| formula | symmetry | case | functional | remark | γ_surf [J/m2] |
|---|---|---|---|---|---|
| lanthanum(III) molybdate | C2/c | (11-2) slab | r2SCAN | - | 0.54 |
| Y2Co3Si | R-3m | (10-11) slab, spin-unpolarized | PBEsol | - | 1.74 |
| Hf3Co | Cmcm | (041) slab, spin-unpolarized | PBEsol | - | 2.06 |
| Th2Cu2Sn | P4/mbm | (201) slab | r2SCAN | - | 1.17 |
| Y2AlSe | Cmcm | (010) surface | r2SCAN | - | 0.56 |
| RbCu4Se3 | P4/mmm | (103) surface | r2SCAN | - | 0.28 |
| TaNi2Ru | Cmcm | (110) slab | r2SCAN | - | 2.66 |
| Zr3Ti2Al3 | P63/mcm | (11-22) slab | r2SCAN | - | 1.87 |
| NaNd3MnTi3O12 | P1 | (100) surface | r2SCAN | - | 1.26 |
| Nb3Be2B4 | Cmmm | (010) surface | r2SCAN | - | 2.47 |
| Zr2WO6 | C2/m | (021) slab | r²SCAN+U+rVV10 | - | 1.26 |
| CsCl-type NdCd | - | (100) slab | r2SCAN | - | 1.05 |
| WSi15N32 | R-3 | (3-2-12) slab | r2SCAN | may be polar | 2.62 |
| Zr5SiSb3 | P63/mcm | (21-30) slab | r²SCAN+rVV10 | - | 1.59 |
| C4P2F12 | P-1 | (1-11) slab | r²SCAN+rVV10 | - | 0.11 |
| Y8MnNi8Bi7 | F-43m | (310) slab | r2SCAN | - | 1.24 |